Simulation summary

Task: estimate the DFT (r2SCAN) result for Y4MnS7 (space group Cm).
Answer: hole mass (at 17° from the normal to the ab plane) 1.2 m_e, hole mass (along b) 5.3 m_e and hole mass (at 17° from a) 25 m_e

Task: estimate the r²SCAN+U result for Rb2MnO3 (space group Cmcm).
Answer: nearest neighbours (Mn–O) 1.76 Å and nearest neighbours (Rb–O) 2.83 Å

Q: What does DFT (r2SCAN) give for La2IrGa3 (space group Fmmm)?
A: The colour CIELAB (L*) is 71, the colour CIELAB (a*) is 7, the colour CIELAB (b*) is -3 and the colour CIELAB (C*) is 7.

Task: estimate the DFT (r2SCAN) result for Cr5Te4Se4 (space group C2/m).
Answer: nearest neighbours (Cr–Se) 2.46 Å and nearest neighbours (Cr–Te) 2.71 Å

Task: estimate the DFT (r2SCAN) result for VMnIrZn (space group F-43m).
Answer: states at Fermi level with spin-orbit coupling 0.70 per eV per atom and cohesive energy with spin-orbit coupling 4.26 eV/atom

Q: What does DFT (r2SCAN) give for Na2MgCdF6 (space group P21/c)?
A: The electron density of states mass is 0.58 m_e, the effective density of conduction states at 300 K is 1.1e+19 per cm³, the distance to the next conduction band is 1.77 eV, the hole mass is 16 m_e, the hole density of states mass is 19 m_e and the effective density of valence states at 300 K is 2.1e+21 per cm³.

Q: What does DFT (r2SCAN) give for Ca2GeS3 (space group Immm)?
A: The nearest neighbours (Ge–S) is 2.78 Å and the nearest neighbours (Ca–S) is 2.81 Å.

Q: What does DFT (r2SCAN) give for Pd14AgSe (space group Amm2)?
A: The plasma frequency is 2.82 eV, the rms Fermi velocity is 2.01 ×10⁵ m/s, the resistivity times mean free path is 14.6 ×10⁻¹⁶ Ω m², the lowest plasma frequency is 2.26 eV, the highest plasma frequency is 3.13 eV and the resistivity times mean free path along best axis is 11.6 ×10⁻¹⁶ Ω m².

Q: What does DFT (r2SCAN) give for MnZnSn4 (space group I4/mcm)?
A: The shear modulus is 17.6 GPa, the Young's modulus is 47.5 GPa, the Poisson ratio is 0.35, the density is 7.38 g/cm³, the hydrostatic bulk modulus is 53.2 GPa and the universal anisotropy index is 1.8.

Task: estimate the r²SCAN+U result for LiScVF6 (space group P4_2nm).
Answer: magnetisation 0.33 T

Q: What does r²SCAN+rVV10 give for C3H4LiN7O (space group P-1)?
A: The electron density of states mass is 2.0 m_e, the effective density of conduction states at 300 K is 7.2e+19 per cm³, the distance to the next conduction band is 0.37 eV, the hole mass is 4.4 m_e, the hole density of states mass is 9.3 m_e and the effective density of valence states at 300 K is 7.1e+20 per cm³.

Task: estimate the r²SCAN+U+rVV10 result for C12H18MnO14S2 (space group P-1).
Answer: field gradient Vzz (Mn) -3.47 ×10²¹ V/m², field gradient's asymmetry (Mn) 0.36, quadrupole coupling size (Mn) 27.7 MHz, highest NQR line (Mn) 8.10 MHz, field gradient Vzz (S) 15.2 ×10²¹ V/m² and field gradient's asymmetry (S) 0.27